DFT results

At the r2SCAN level, tetragonal AgCuHgSnS$_4$ (I-4) shows a magnetization M of 0.00 μB per atom.

At the r2SCAN+rVV10 level, monoclinic Sc$_3$SbTe$_3$ (P2$_1$/m) shows a formation energy per atom of -1.31 eV atom⁻¹.

According to r2SCAN, tetragonal Al$_2$BiP (102) (I-42d) has a surface energy σ of 0.67 J/m^2.

According to r2SCAN+rVV10, the (001) surface of Rb3PS4 (Pnma) has a surface energy σ of 0.32 J/m^2.

At the r2SCAN+rVV10 level, the (010) surface of Er5As4Se (Immm) shows a surface energy σ of 0.92 J/m^2.

Experimentally, ZrB2 (P6/mmm) has a formation enthalpy of -322.59 kJ/mol, or -1.1145 eV/atom (298 K). According to r2SCAN, AlB2-type ZrB$_2$ (ISPIN = 1) has a formation energy per atom of -1.07 eV atom⁻¹.

At the HSE06 level, tetragonal SmVO$_4$ (I4$_1$/amd) (remark: 4f levels left out) shows a computed energy gap of 4.51 eV.

At the r2SCAN level, orthorhombic Pd$_6$Si (101) (Cmcm) shows a surface energy σ of 1.59 J/m^2.

According to r2SCAN, hexagonal CeIr$_2$B (0001) (P6$_2$22) has a surface energy σ of 1.58 J/m^2.

At the r2SCAN level, rhombohedral Li$_2$Mg$_2$Cu (01-12) (R-3m) (remark: on (01−12), nearest to Cu and Li) shows a ΔE‡_diss from H$_2$(g) (r²SCAN) of 0.443 eV and a DFT-r2SCAN transition-state energy for bond cleavage in H$_2$ of 0.44 eV.

According to RPBE, hexagonal LaRh$_3$PtB (0001) (P6/mmm) has an adsorption energy of intact O$_2$ (RPBE) of -1.97 eV.

According to r2SCAN+rVV10, the (001) surface of Nb3Te2 (I4/mmm) has a surface energy σ of 0.24 J/m^2.

According to r2SCAN, orthorhombic NbRhSi (013) (Pnma) has a work function of 4.34 eV.

At the r2SCAN+rVV10 level, rhombohedral CdGaSbS (R3m) shows a formation energy per atom of -0.48 eV atom⁻¹.

At the r2SCAN level, orthorhombic Ca$_3$Pt$_3$Ga (Cmcm) shows a formation energy per atom of -1.00 eV atom⁻¹.

At the r2SCAN level, triclinic K$_2$Mo$_2$O$_7$ (P-1) shows a degree of elongation of the equilibrium particle shape of 1.13, a Wulff shape flatness of 1.234, an area fraction of the dominant facet family in the Wulff shape of 21 %, a mean surface energy of the equilibrium morphology of 0.30 J/m^2, a formation energy of a 5 nm nanoparticle of -2.211 eV atom⁻¹ and a degree of sphericity of the equilibrium crystal habit of 0.92.

At the r2SCAN level, CsCl-type MgRh shows a formation energy per atom of -0.48 eV atom⁻¹.

At the G0W0@r2SCAN (with r2SCAN's spin-orbit coupling added) level, defect chalcopyrite CdIn$_2$Te$_4$ shows a computed spin-orbit-corrected G0W0 minimum direct gap of 1.60 eV and a computed difference between the direct and fundamental band gaps (G0W0+SOC) of 0.00 eV.

At the r2SCAN level, monoclinic Zr$_8$Ge$_7$RuO$_{32}$ (C2) shows a ρ of 6.07 g cm⁻³, an energy relative to the most stable decomposition products of 34 meV per atom and a cohesive energy E$_c$ of 6.26 eV atom⁻¹.

At the the study of adsorption in BEEF-vdW (on RPBE's structures) level, sylvanite AgAuTe$_4$ (010) shows a BEEF-vdW ensemble uncertainty in the H adsorption energy of 0.12 eV, a BEEF-vdW ensemble uncertainty in the S adsorption energy of 0.13 eV and a Bayesian error estimate (BEEF-vdW) for the difference in hydrogen and sulfur adsorption energies of 0.10 eV.

At the r2SCAN+rVV10 level, monoclinic K$_2$B$_2$S$_7$ (C2/c) shows a compression modulus of 24 GPa.

According to r2SCAN+U, Cs2MnO4 (Pnma) (remark: the magnetic order is undecided) has a magnetization M of 0.14 μB per atom.

According to RPBE, the (001) surface of Mn11Ge8 (Pnma) has an adsorption energy of intact N$_2$ (RPBE) of -0.24 eV.

At the r2SCAN, from the Fermi surface level, Fe4Co5 (I4/mmm) shows an average plasma frequency of 6.50 eV.